Simulation summary

Task: estimate the r²SCAN + Landauer transport result for Mn at the Σ13 (510)[001] symmetric tilt grain boundary in bcc Mo (substituting for Mo, 1.32 solute atoms per nm²) (remark: this method missed its lab check on pure metals' clean boundaries; the functionals differ widely on the added resistance; what a magnetic solute adds depends strongly on the functional; the functionals differ on the solute's moment; may not be converged).
Answer: excess specific resistance relative to the clean boundary 0.041 fΩ m², AR 0.629 fΩ m², mean electron reflection probability 43.7 % and area-normalised Landauer conductance, G/A 0.6949 ×10¹⁵ S/m²

Task: estimate the PBEsol + Landauer transport result for manganese at a Σ3 (112)[11̄0] symmetrical tilt grain boundary in face-centered cubic copper (substitutional at Cu site, 3.19 solute atoms/nm²) (remark: the same calculation in r2SCAN missed its lab check on pure metals' clean boundaries; what a magnetic solute adds depends strongly on the functional; may not be converged).
Answer: excess specific resistance relative to the clean boundary 0.113 fΩ m², AR 0.217 fΩ m², mean electron reflection probability 19.7 % and area-normalised Landauer conductance, G/A 0.9062 ×10¹⁵ S/m²

Task: estimate the LAK + Landauer transport result for Ti substituting for Ru at the Σ7 (321)[-111] symmetric tilt grain boundary in CsCl-type RuAl (1.0 solute atoms per nm²) (remark: the same calculation in r2SCAN missed its lab check on pure metals' clean boundaries; may not be converged).
Answer: excess specific resistance relative to the clean boundary -0.040 fΩ m², AR 1.14 fΩ m², mean electron reflection probability 60.9 % and area-normalised Landauer conductance, G/A 0.5328 ×10¹⁵ S/m²

Q: What does LAK + Landauer transport give for the Σ7(321)[1̄11] symmetric tilt GB of CsCl-type NiAl with Cu replacing Ni (number of solute atoms per unit GB area = 1.09 nm⁻²) (remark: the same calculation in r2SCAN missed its lab check on pure metals' clean boundaries; may not be converged)?
A: The excess specific resistance relative to the clean boundary is 0.019 fΩ m², the AR is 0.810 fΩ m², the mean electron reflection probability is 45.8 % and the area-normalised Landauer conductance, G/A is 0.5653 ×10¹⁵ S/m².